Crystal & Symmetry & Theory & Remark & Result \\
\hline
NbMoCN & R3m, rhombohedral & PET-OMAD-S (machine-learned potential) & without LO-TO splitting & highest zone-center phonon 696 cm-1 \\
CdZnSeTe & P3m1, trigonal & r2SCAN & - & formation energy -0.64 eV/atom \\
VPt & Cmmm, orthorhombic & SevenNet-l3i5 (machine-learned potential) & without LO-TO splitting & highest zone-center phonon 282 cm-1 \\
ZnAl2ZrN4 & Pm & GW (G0W0 from r²SCAN) & - & calculated band gap 3.81 eV \\